Computed values

| crystal | space group | system | theory | remark | result |
|---|---|---|---|---|---|
| CdSeO$_{4}$ | Pmn2$_{1}$, no. 31 | temperature: 300 K | r2SCAN | - | lattice thermal conductivity 1.8 W m-1 K-1; lattice thermal conductivity κ$_{l}$ in the absence of isotopic disorder 1.8 W m-1 K-1; κ$_{lat}$ (grain size 100 nm) 1.4 W m-1 K-1; lattice thermal diffusivity (D$_{lat}$) 0.77 mm²/s; heat capacity at constant volume (C$_{v}$) 2.30 MJ/(m³ K); specific-heat-weighted anharmonic phonon linewidth in percent of frequency 4.8 |
| V$_{4}$BaO$_{9}$ | P2/c, no. 13 | temperature: 300 K | r2SCAN+U | - | lattice thermal conductivity along the a axis 2.3 W m-1 K-1; κ$_{L}$ along b 4.5 W m-1 K-1; lattice thermal conductivity along the c axis 4.4 W m-1 K-1 |
| Nb$_{2}$TiZnO$_{8}$ | P2, no. 3 | temperature: 300 K | r2SCAN | - | lattice thermal conductivity 3.3 W m-1 K-1; lattice thermal conductivity κ$_{l}$ in the absence of isotopic disorder 3.3 W m-1 K-1; κ$_{lat}$ (grain size 100 nm) 2.7 W m-1 K-1; lattice thermal diffusivity (D$_{lat}$) 1.2 mm²/s; heat capacity at constant volume (C$_{v}$) 2.84 MJ/(m³ K); specific-heat-weighted anharmonic phonon linewidth in percent of frequency 3.9 |
| SrNi$_{2}$As$_{2}$O$_{8}$ | R$\bar{3}$, no. 148 | temperature: 300 K | r2SCAN+U | - | lattice thermal conductivity along the a axis 2.0 W m-1 K-1; κ$_{L}$ along b 2.0 W m-1 K-1; lattice thermal conductivity along the c axis 1.2 W m-1 K-1 |
| Sr5Nb4O15 | P-3c1 | at 300 K | r2SCAN | - | lattice thermal conductivity 2.1 W m-1 K-1; lattice thermal conductivity κ$_{l}$ in the absence of isotopic disorder 2.1 W m-1 K-1; κ$_{lat}$ (grain size 100 nm) 1.8 W m-1 K-1; lattice thermal diffusivity (D$_{lat}$) 0.83 mm²/s; heat capacity at constant volume (C$_{v}$) 2.48 MJ/(m³ K); specific-heat-weighted anharmonic phonon linewidth in percent of frequency 3.7 |
| NdTeCl | P4/nmm, no. 129 | temperature: 600 K | r2SCAN+rVV10 | - | lattice thermal conductivity 2.2 W m-1 K-1; lattice thermal conductivity κ$_{l}$ in the absence of isotopic disorder 2.2 W m-1 K-1; κ$_{lat}$ (grain size 100 nm) 1.9 W m-1 K-1; lattice thermal diffusivity (D$_{lat}$) 1.4 mm²/s; heat capacity at constant volume (C$_{v}$) 1.52 MJ/(m³ K); specific-heat-weighted anharmonic phonon linewidth in percent of frequency 3.9 |
| ZnNdAsO | P4/nmm, no. 129 | temperature: 600 K | r2SCAN | - | lattice thermal conductivity 3.0 W m-1 K-1; lattice thermal conductivity κ$_{l}$ in the absence of isotopic disorder 3.0 W m-1 K-1; κ$_{lat}$ (grain size 100 nm) 2.4 W m-1 K-1; lattice thermal diffusivity (D$_{lat}$) 1.4 mm²/s; heat capacity at constant volume (C$_{v}$) 2.18 MJ/(m³ K); specific-heat-weighted anharmonic phonon linewidth in percent of frequency 4.3 |
| Pr3Au3Sb4 | I-43d | at 600 K | r2SCAN+rVV10 | - | lattice thermal conductivity 0.92 W m-1 K-1; lattice thermal conductivity κ$_{l}$ in the absence of isotopic disorder 0.94 W m-1 K-1; κ$_{lat}$ (grain size 100 nm) 0.71 W m-1 K-1; lattice thermal diffusivity (D$_{lat}$) 0.57 mm²/s; heat capacity at constant volume (C$_{v}$) 1.61 MJ/(m³ K); specific-heat-weighted anharmonic phonon linewidth in percent of frequency 3.1 |
| RhMgCuO$_{4}$ | Imma, no. 74 | temperature: 300 K | r2SCAN | - | lattice thermal conductivity along the a axis 20 W m-1 K-1; κ$_{L}$ along b 25 W m-1 K-1; lattice thermal conductivity along the c axis 19 W m-1 K-1 |
| Ga$_{2}$ZnSe$_{3}$S | P1, no. 1 | temperature: 300 K | r2SCAN | - | lattice thermal conductivity 9.8 W m-1 K-1; lattice thermal conductivity κ$_{l}$ in the absence of isotopic disorder 10 W m-1 K-1; κ$_{lat}$ (grain size 100 nm) 4.5 W m-1 K-1; lattice thermal diffusivity (D$_{lat}$) 6.0 mm²/s; heat capacity at constant volume (C$_{v}$) 1.65 MJ/(m³ K); specific-heat-weighted anharmonic phonon linewidth in percent of frequency 0.88 |
| SrTeO4 | Pbcn | at 300 K | r2SCAN | - | lattice thermal conductivity along the a axis 3.2 W m-1 K-1; κ$_{L}$ along b 1.8 W m-1 K-1; lattice thermal conductivity along the c axis 3.9 W m-1 K-1 |
| Heusler MnCo$_{2}$Si | - | temperature: 600 K | r2SCAN | metallic, and in good metals electrons carry most of the heat; by PBEsol, their part is 67 W/(m K) at 300 K; the lattice part leaves out scattering by electrons, so may be too high | lattice thermal conductivity 14 W m-1 K-1; lattice thermal conductivity κ$_{l}$ in the absence of isotopic disorder 14 W m-1 K-1; κ$_{lat}$ (grain size 100 nm) 12 W m-1 K-1; lattice thermal diffusivity (D$_{lat}$) 3.9 mm²/s; heat capacity at constant volume (C$_{v}$) 3.68 MJ/(m³ K); specific-heat-weighted anharmonic phonon linewidth in percent of frequency 0.83 |